Calculations on ScRh2NiB in P4/mmm, #123 ((110)-plane biaxial strain: +3%) with TM yield a calculated bandgap energy of 0.00 eV.
With HSE06, we obtain for Ge3Si4 in R-3m a calculated bandgap energy of 1.08 eV.
Calculations on Ti2CuAl8 in P4/mmm with HSE06 yield a calculated bandgap energy of 0.00 eV.
With LDA (VWN), we obtain for Nb2WB6 in R-3m, #166 (in the unit cell of Mo2WB6) a calculated bandgap energy of 0.00 eV.
Calculations on aluminum thiophosphate (AlPS4) in I-4, #82 (+1.5% biaxial (001) strain at constant perpendicular cell length) with B1WC yield a calculated bandgap energy of 3.60 eV.
With HISS, we obtain for Y2IrNiB2N2 in P-4m2, #115 a calculated bandgap energy of 0.00 eV.
With LDA, we obtain for strontium dicarbide (SrC2) in C2/m, #12 a calculated bandgap energy of 2.20 eV.
With r2SCAN+SOC, we obtain for TaAu2Ga in Cmmm, #65 a calculated bandgap energy of 0.00 eV.